Computed values

A surface Ru atom (bonded to 9 Ru, and to O of the adsorbate; level with the adsorbate-free surface's top heavy atom; one of 2 alike) beside intact adsorbed hexafluoroacetylacetone (enol) on clean Ru(0001) (surface concentration Γ = 0.99 nm⁻²) was studied in PBEsol ΔSCF on r2SCAN+rVV10 geometries (remark: its lab check passed, but had no case like this), where its Ru 3d5/2 binding energy (referenced to the Fermi level, calibrated to one measured line) equals 279.76 eV and its ΔE_B(Ru 3d5/2) relative to the substrate line equals -0.23 eV.